HSE06 on r²SCAN geometries predicts that an O atom (bonded to 2 In and 1 Zn at 1.85 to 2.10 Å) in reduced-density amorphous InGaZnO$_{4}$ (ρ = 5.53 g cm⁻³) (non-defective cell, melt-quench realization 2) (remark: such values missed their lab check; a learned potential made the glass) has a ¹⁷O C_Q of 4.17 MHz.